DFT results

[r²SCAN+rVV10] amorphous HfO2 with 6.7 OH/nm², reaction O-H* + HfCp(NMe2)3 → O-Hf(C5H5)(NMe2)2* + HNMe2 (HfCp(NMe2)3 = (cyclopentadienyl)tris(dimethylamido)hafnium) at a full inhibitor layer of hexanethiol (bound by HexSH + OH* → C6H13S* + H2O; 4.2 per nm²), less one molecule per cell,, slab cell with a surface area of 1.19 nm² (remark: a surface atom is drawn up, over an unknown barrier; an unconfirmed saddle; one patch of a glass that a learned potential made): H–N distance of the forming or breaking bond in the activated complex = 1.15 Å, Hf–O distance of the forming or breaking bond in the activated complex = 3.23 Å, O–H distance of the forming or breaking bond in the activated complex = 1.37 Å, Hf–N distance of the forming or breaking bond in the activated complex = 2.17 Å
[LAK on r²SCAN geometries] amorphous InGaZnO4 of low density (5.53 g/cm³), O atom (bonded to 1 In, 1 Ga and 1 Zn; to 1 In, 1 Ga and 2 Zn without the defect; 2.67 Å from the defect) at an O vacancy holding one H (charge +1; as H on metal; the missing O was bonded to 1 In and 2 Zn; nearest metals Zn at 1.5 Å, Zn at 1.6 Å, In at 2.5 Å, Ga at 2.9 Å and Zn at 3.4 Å) (remark: such values missed their lab check; a learned potential made the glass): ¹⁷O quadrupolar coupling constant C_Q = 3.48 MHz
[RPBE + dilute-defect thermodynamics] trimolybdenum silicide (Mo3Si) (#223), Mo interstitial (Mo_i), in an interstitial hole (non-split), lowest formation energy among the sites found (remark: not checked against measurements): E_f^eff (300 °C, stoichiometric) = 7.24 eV, apparent activation energy of defect formation at 300 °C for a 0.2 at.% Mo excess = 6.81 eV, apparent activation energy of defect formation at 300 °C for a 0.2 at.% Si excess = 7.66 eV
[RPBE//rev-vdW-DF2] fragmentation of adsorbed SiH3SiHSiH3 into SiH3SiH and SiH3 adspecies on Si-terminated t-WSi2(112) (remark: not checked against measurements): reaction energy relative to isolated adsorbed species, without coadsorbate interactions = -0.46 eV